DFT results

[ωB97M-V/C-PCM//B3LYP-D4] hydrolytic cleavage of the Si-Si bond of SiF3-SiH3 in liquid water (cluster model for Si), 3 further explicit waters, in pure water, associative path (remark: this method missed its lab check; the change with temperature is unreliable): log₁₀(k_TST/s⁻¹) per bond (pure H₂O, 80 °C) = -5.4, log₁₀(k_TST/s⁻¹) per bond (pure H₂O, 160 °C) = -3.5
[ωB97X-D3(BJ)] gas-phase addition reaction of MoO2I2 with SiH4 giving Mo(SiH3O)(OH)I2: ΔS‡ (298 K, 1 bar, singlet path, vs. separated reactants) = -148.3 J/(mol K), ZPE correction to the singlet barrier height measured from the isolated reactants = -0.5 kJ mol⁻¹